When Ti5Ru in Cmmm (+1% uniaxial strain along [100]) is calculated with r2SCAN+SOC, the volume is 16.3 Å³/atom. When LiSn2Br5 in P-1 (on the lattice of LiSn2Cl5) is calculated with DFT-PBEsol (remark: without LO-TO splitting), the top optical phonon is 355 cm-1. We ran DFT-HSE06 on L12-ordered Pt3Co (+3% biaxial strain in the (001) plane, other dimensions held) and found that its density of states within about 0.2 eV of the Fermi level is 0.519 states/eV per atom, its spin polarisation near the Fermi level is -12.53 %, its largest spin moment on one atom is 2.550 μB, its energy relative to the unstrained cell is 34.37 meV/atom and its mean in-plane stress, positive in tension is 11.72 GPa. As measured, unstrained Pt3Co (Cu3Au type, Pm-3m) has an ordered moment of 1.64 μB (for Co, atomically ordered). We ran DFT-PBEsol on RuMoW in P4/nmm and found that its energy of formation is 0.12 eV/atom. We ran Hartree-Fock on Ca2SrCl6 in P-62m and found that its volume is 26.5 Å³/atom. We ran MS2 on SrPbF6 in P312 (remark: doubtful: it includes the strain energy of another functional's geometry) and found that its energy of formation is -2.61 eV/atom. We ran DFT-PBEsol on VNbN2 in Imm2 (+2.4% uniaxial strain along [001]) (remark: doubtful) and found that its Drude plasma energy (mean over directions) is 1.724 eV. We ran DFT-PBEsol on Al3NO3 in R-3m (remark: without LO-TO splitting) and found that its top optical phonon is 857 cm-1.